{"formula": "monoclinic yttria", "sg": "#12", "case": "Ta-for-Y substitution (TaY) (site 2 of 3), substituted fraction x = 1/18", "xc": "PET-OMat-S+D3(BJ) (machine-learned potential)", "energy of substitution [eV]": 4.68}
{"formula": "CdSb2", "sg": "I4122", "case": "Pb substituting for Sb, 1 in 16", "xc": "PET-OMat-S (machine-learned potential)", "energy of substitution [eV]": 0.53}
{"formula": "ordered Cd₀.₇₅Hg₀.₂₅S₀.₇₅Se₀.₂₅", "sg": "#8", "case": "In-for-Hg substitution (InHg), substituted fraction x = 1/4", "xc": "hybrid DFT (HSE06)", "remark": "doubtful: it includes the strain energy of another functional's geometry", "energy of substitution [eV]": -0.08}
{"formula": "Al₂Pd₄Mg₃", "sg": "#164", "case": "Ag-for-Pd substitution (AgPd) (8-fold site), substituted fraction x = 1/16", "xc": "DFT (PBEsol)", "energy of substitution [eV]": 1.29}